[AM05] A15 Mo3Pt, at 5 GPa: density of states N(E) averaged over approximately E_F ± 0.2 eV = 0.988 states/eV per atom